Calculations on N4TiVZr (Cmc21, No. 36) with HSE06 (remark: doubtful: the cell and its end members may not have kept one structure) yield a ZrTi2N4–ZrV2N4 mixing energy (Cmcm endmembers as reference) of -23.34 meV per atom.